Formula, Symmetry, Case, Method, Remark, Isotropic part of the ¹³⁹La hyperfine tensor [MHz], Axial component T of the ¹³⁹La A-tensor (A∥ = a_iso + 2T) [MHz]
hexagonal La2O3, P-3m1, "vacancy of O next to a vacancy of O, charge -2, spin 1, on the O site with 6 La at a mean 2.73 Å and the O site with 4 La at a mean 2.39 Å, about Cs symmetry, nucleus: La with 5 O at 2.35 to 2.88 Å, 3.81 Å from the atom with the most spin, mean of 2 alike", PBEsol on HSE06 geometries, "hardly checked against measurements for such a metal; the orbital term is left out, and may be large; the isotropic part lacks core polarization", 3.50, 7.30